Compound, Case, Theory, Remark, Thermochemical threshold at 0 K [eV]
gas-phase dissociative ionization e⁻ + GaMe2(hfac) → GaMe2⁺ + hfac + 2 e⁻, hfac: hexafluoroacetylacetonato, B2GP-PLYP-D3(BJ)//ωB97X-D3(BJ), not checked against measurements, 11.02
gas-phase ion-pair formation e⁻ + Mo(allyl)3 → Mo(allyl)2⁺ + allyl⁻ + e⁻, -, PBE0-D3(BJ)//ωB97X-D3(BJ), not checked against measurements, 8.34
electron-induced dipolar dissociation of gaseous NbS₂ into S⁻ and NbS⁺, -, r2SCAN-D4//ωB97X-D3(BJ), not checked against measurements, 10.51
the gas-phase ion-pair formation e⁻ + ZnH(SiH3) → Zn(SiH3)⁺ + H⁻ + e⁻, -, ωB97M-V//ωB97X-D3(BJ), not checked against measurements, 9.29
electron-attachment-induced fragmentation of vapor-phase IrF₂Cl₂ into IrF₂Cl⁻ and neutral Cl, -, B2GP-PLYP-D3(BJ)//ωB97X-D3(BJ), not checked against measurements; a ground state's spin is unsure, -0.57
gas-phase dissociative ionization e⁻ + HfF(NMe2)2 → Hf(NMe2)2 + F⁺ + 2 e⁻, -, r2SCAN-D4//ωB97X-D3(BJ), not checked against measurements, 24.65
gas-phase dissociative electron attachment e⁻ + TiMe4 → TiMe3⁻ + CH3, -, PBE0-D3(BJ)//ωB97X-D3(BJ), not checked against measurements; a ground state's spin is unsure, 2.13
electron-attachment-induced fragmentation of vapor-phase SeBr₂ into SeBr⁻ and neutral Br, -, B2GP-PLYP-D3(BJ)//ωB97X-D3(BJ), not checked against measurements, -0.44